Calculated properties

eta2-CuAl was studied in r²SCAN, where its N(E) within ~0.4 eV of EF equals 0.179 states/eV per atom.
Within PBE, Zn₄SnMgO₆ in No. 8 is found to have an average electron effective mass of 0.40 m_0.
A cadmium-for-lithium substitution (Cd_Li) (9-fold site) in hexagonal Li₃P (biaxial ε∥ = +2% on (0001), doping level 1/54) was studied in WC (remark: doubtful), where its total spin moment per cell equals 0.000 Bohr magnetons and its highest spin magnetic moment among all atomic sites equals 0.000 Bohr magnetons.
Within LDA, a sheet of ordered InTe₀.₅Se₀.₅ in No. 156 (1-layer) (remark: doubtful) is found to have an E_vac − E_VBM of 5.85 eV.
Within MACE-MPA-0 (machine-learned potential), the (0001) face of hexagonal Gd₂O₃ (thickness t = 17.5 Å) is found to have a surface energy σ of 0.79 J m⁻².
Within r2SCAN+rVV10, a sheet of Bi2Te3 in R-3m (1 layer) is found to have an average electron effective mass of 0.11 m_0.
Within r2SCAN+D3(BJ), HfSSe in C2/m (remark: doubtful) is found to have an average electron effective mass of 0.50 m_0.
ordered Ge₀.₅Si₀.₅O₂ in No. 4 was studied in PBEsol, where its unit-cell parameter a equals 4.999 angstrom, its b-axis lattice constant equals 5.037 angstrom, its unit-cell parameter c equals 7.036 angstrom, its crystallographic density Dx equals 3.087 g/cm^3, its nearest-neighbor distance averaged over all atoms equals 1.665 angstrom and its β angle of the conventional unit cell equals 90.21 °.